Computed values

V_O–N complex near the a-HfO2/a-InGa3Zn2O8 interface, 2.5 Å deep in a-InGa3Zn2O8, measured from interface 1 by HISS (remark: one site in one model; includes a wider rearrangement of the stack; a lower structure may be missing; its depth differs with its charge; not checked against measurements) -> binding energy (positive if bound) relative to a free N atom (Fermi level at the VBM of amorphous InGa3Zn2O8) 9.78 eV
O vacancy plus N close to the interface between HfO2 and the (0001) face of GaN, interface 1, GaN (0001) (Ga face)/amorphous HfO2, d = 0.8 Å into the HfO2 by HSE06 (remark: one site in one model; includes a wider rearrangement of the stack; not checked against measurements) -> binding energy (positive if bound) relative to a free N atom (charge +1 before and after) 4.33 eV, binding energy (positive if bound) relative to a free N atom (charge 0 before and after) 4.95 eV, binding energy (positive if bound) relative to a free N atom (Fermi level at the CBM of GaN) 7.12 eV